otherwise H-covered Si(001)-2×1, band of the antisymmetric deformation of SiH3 bonded to Ge (4 modes per cell) at the reacting site after the step Si2H6(g) → SiH3* + SiH3* (at the two atoms of one dimer (bare Ge and bare Ge)), 2.4 nm² cell | PBEsol (remark: not checked against measurements; the product may have lower forms) | infrared intensity (per cell, field normal to the surface) 3.6 km/mol